Task: estimate the rev-vdW-DF2//r2SCAN+rVV10 result for the reaction SiH2Cl* + H* → SiH2* + HCl(g) (elimination from an adsorbed fragment; the group's Cl leaves with the other site's H) at two bonded surface atoms (Ge-SiH2Cl and Ge-H) on otherwise H-passivated Si(110) surface (1.25 nm² cell) (remark: not checked against measurements; the path's product lies well above the lowest).
Answer: reaction energy with products at infinite separation 2.47 eV

Q: What does optB88-vdW//rev-vdW-DF2 give for the reaction Rh(hfac)(CO)2* + H* → Rh(CO)2* + Hhfac* on Rh(111) (Hhfac: hexafluoroacetylacetone (enol), hfac: hexafluoroacetylacetonate) (remark: this method puts whole depositions too far uphill)?
A: The reaction energy relative to isolated adsorbed species, without coadsorbate interactions is 0.29 eV.

Q: What does r2SCAN+rVV10//rev-vdW-DF2 give for the reaction Mo(C6H6)(CO)2* → Mo(C6H6)(CO)* + CO* on Mo(110) (remark: this method puts whole depositions too far uphill; close to its periodic image, so may depend on the cell's size)?
A: The reaction energy relative to isolated adsorbed species, without coadsorbate interactions is -0.12 eV.

Task: estimate the RPBE//rev-vdW-DF2 result for the reaction NiCp(NO)* → Ni(cyclo[CCHCHCHCH])(NO)* + H* on Al/Ni-terminated NiAl(110) (remark: this method puts whole depositions too far uphill).
Answer: reaction energy relative to isolated adsorbed species, without coadsorbate interactions 0.89 eV

Task: estimate the rev-vdW-DF2 result for Al(Me-amd)Cl₂* → Al(Me-amd)Cl* + Cl* on the Al/Sc-terminated Al₃Sc(111) surface (Me-amd: N,N'-dimethylacetamidinate) (remark: this method puts whole depositions too far uphill; a pose with a barely broken bond is lower).
Answer: reaction energy relative to isolated adsorbed species, without coadsorbate interactions -0.33 eV

Task: estimate the rev-vdW-DF2 result for the reaction CH* → C* + H* on Ru(10-15) (remark: not checked against measurements).
Answer: reaction energy relative to isolated adsorbed species, without coadsorbate interactions -0.01 eV

Task: estimate the rev-vdW-DF2 on r2SCAN+rVV10 geometries result for the reaction Si-O + HF → Si-F + H-O of one molecule with one Si-O bond in SiO₂ in non-crystalline form (at one 1.63 Å bond picked for a low transition state, with the attacked Si bonded to 4 O, and the leaving O to 2 Si at an angle of 125° to the bond) (remark: the same calculation in r2SCAN+rVV10 missed its lab check on reaction energies; a learned potential made the glass).
Answer: net reaction energy E_rxn (reference: molecule in vacuum and empty glass matrix, negative values favorable) -0.67 eV

Q: What does RPBE//rev-vdW-DF2 give for the surface reaction IrH(CO)₃_ads → Ir(CO)₃_ads + H_ads on single-crystal Ir(111) (remark: this method puts whole depositions too far uphill)?
A: The reaction energy relative to isolated adsorbed species, without coadsorbate interactions is -0.15 eV.

Task: estimate the RPBE//rev-vdW-DF2 result for the reaction (Cp)* → CHCHCHCHCH* on Si-terminated NiSi2(111) (remark: not checked against measurements).
Answer: reaction energy relative to isolated adsorbed species, without coadsorbate interactions 0.52 eV

Q: What does optB88-vdW//r2SCAN+rVV10 give for the reaction SiH3(NiPr2) → C6H16NSi* + H* (by C-H scission; SiH3(NiPr2) = (diisopropylamino)silane) at a full inhibitor layer of butanethiol (bound by BuSH → C4H9S* + ½ H2; 6.1 per nm²), less one molecule per cell, on bare Cu(111) slab (1.48 nm² cell) (remark: not checked against measurements; other bonds change too)?
A: The reaction energy to the adsorbed products, relative to the separated reactants is 1.17 eV.

Q: What does RPBE//rev-vdW-DF2 give for the reaction Ni(CH2CHCH2)(Cp)* → Ni(CH2CHCH2)* + (Cp)* on Ni(111) (remark: this method puts whole depositions too far uphill)?
A: The reaction energy relative to isolated adsorbed species, without coadsorbate interactions is -1.30 eV.

Task: estimate the r2SCAN+rVV10 result for the reaction H2 → H* + H* on bare Pt(111) slab (1.07 nm² cell) (remark: not checked against measurements; its electronic state is in doubt).
Answer: reaction energy to the adsorbed products, relative to the separated reactants -1.05 eV

Task: estimate the RPBE//rev-vdW-DF2 result for cyclo[CH(SiCl₂)CHCHCHCH]* → cyclo[CH(SiCl)CHCHCHCH]* + Cl* on Si-terminated PtSi(011) (b < a < c) (remark: not checked against measurements).
Answer: reaction energy relative to isolated adsorbed species, without coadsorbate interactions -0.45 eV

Q: What does r2SCAN+rVV10 give for the reaction O-H* + Zr(NMe2)4 → O-Zr(NMe2)3* + HNMe2 (Zr(NMe2)4 = tetrakis(dimethylamido)zirconium) at a full inhibitor layer of (dimethylamino)trimethylsilane (bound by SiMe3(NMe2) + H* → SiC3H9* + C2H7N; 3.0 per nm²), less one molecule per cell, on hydroxylated m-ZrO₂(1̄11) with 4.5 × 10¹⁴ bridging OH/cm² (1.33 nm² cell) (remark: not checked against measurements)?
A: The reaction energy to the adsorbed products, relative to the separated reactants is -1.80 eV and the ΔEr for non-interacting reactants going to non-interacting products is -1.02 eV.

Q: What does HSE06-D3(BJ)//r2SCAN+rVV10 give for the reaction MoF6 → MoF5* + F* (dissociative adsorption) on bare (0001) surface of α-Al₂O₃ (1.37 nm² cell) (remark: not checked against measurements; other bonds change too)?
A: The overall reaction energy, from the separated reactants to the product is -4.28 eV.

Q: What does r2SCAN+rVV10 give for the reaction SiMe2(nBu)(NMe2) → C8H20NSi* + H* (by C-H scission; SiMe2(nBu)(NMe2) = butyl(dimethylamino)dimethylsilane) on bare W(110) slab (1.13 nm² cell) (remark: not checked against measurements)?
A: The reaction energy from the separated reactants to the adsorbed products, with the surface annealed is -2.93 eV.

Task: estimate the r2SCAN+rVV10//rev-vdW-DF2 result for the reaction CoCl2* + Si* → CoCl* + SiCl* on Co/Si-terminated CoSi(100) (remark: this method puts whole depositions too far uphill; the energy of spin polarization is rev-vdW-DF2's; the slab's lower magnetic state isn't used).
Answer: reaction energy relative to isolated adsorbed species, without coadsorbate interactions 0.62 eV

Task: estimate the r2SCAN+rVV10 result for the reaction N-H* + N-Hf(NMe2)3* → (N)2Hf(NMe2)2* + HNMe2 (later ligand exchange; following N-H* + Hf(NMe2)4 → N-Hf(NMe2)3* + HNMe2; the grafted Hf is bonded to one NH and one NH2 of the surface) on β-Si₃N₄(0001) substrate with reactive-site densities of 6.0 NH₂/nm² and 6.0 NH/nm² (1.50 nm² cell) (remark: not checked against measurements).
Answer: reaction energy with products at infinite separation 0.77 eV, best-site reaction energy, products separated 0.40 eV, ΔE(ads. products), pre-desorption reaction energy -0.01 eV and desorption energy of the gaseous product 0.79 eV

Task: estimate the optB88-vdW//r2SCAN+rVV10 result for the reaction O-H* + Si(nPr)(OMe)3 → O-Si(nPr)(OMe)2* + MeOH (Si(nPr)(OMe)3 = trimethoxy(propyl)silane) on amorphous Ta₂O₅ surface with an OH density of 4.7 nm⁻² (1.27 nm² cell) (remark: not checked against measurements; one patch of a glass that a learned potential made; other bonds change too; the slab has a lower form).
Answer: reaction energy to the adsorbed products, relative to the separated reactants -2.05 eV, ΔEr for non-interacting reactants going to non-interacting products -1.23 eV and desorption energy of the gaseous by-product 0.82 eV

Q: What does RPBE//rev-vdW-DF2 give for CCCC* → CCC* + C* on Al-terminated Al₃Ta(110) (remark: not checked against measurements)?
A: The reaction energy relative to isolated adsorbed species, without coadsorbate interactions is -0.71 eV.

Task: estimate the r2SCAN+rVV10//rev-vdW-DF2 result for the elementary step Ti(NH₃)Br₂* → Ti(NH₂)Br₂* + H* at the N/Ti-terminated (100) surface of TiN (remark: this method puts whole depositions too far uphill).
Answer: reaction energy relative to isolated adsorbed species, without coadsorbate interactions -0.54 eV

Q: What does r2SCAN+rVV10 give for the reaction NH2* + BuSH → SBu* + NH3 (BuSH = butanethiol) on aminated monoclinic HfO2(001), with 3.8 bridging NH2 and 3.8 bridging OH per nm² (1.06 nm² cell) (remark: not checked against measurements; the slab has a lower form)?
A: The reaction energy to the adsorbed products, relative to the separated reactants is -0.65 eV, the ΔEr for non-interacting reactants going to non-interacting products is -0.08 eV, the annealed-surface reaction energy, separated reactants to separated products is -0.25 eV and the desorption energy of the gaseous by-product is 0.56 eV.

Task: estimate the rev-vdW-DF2//r2SCAN+rVV10 result for the reaction BH2* → BH* + H* (decomposition of an adsorbed fragment; the group's H moves to a surface Si atom that is two bonds from its site) at two neighbouring top atoms (Si-BH2 and bare Si) on 4H-SiC(0001) with all other sites capped by H (0.98 nm² cell) (remark: not checked against measurements).
Answer: energy of the products relative to the reactants 0.53 eV

Q: What does rev-vdW-DF2 give for the reaction Mo((CH3)3CN)2(N(CH3)2)2(NH2)* → Mo((CH3)3CN)2(N(CH3)2)(NH2)* + N(CH3)2* on Mo/N-terminated β-Mo2N(001) (remark: this method puts whole depositions too far uphill)?
A: The reaction energy relative to isolated adsorbed species, without coadsorbate interactions is -1.88 eV.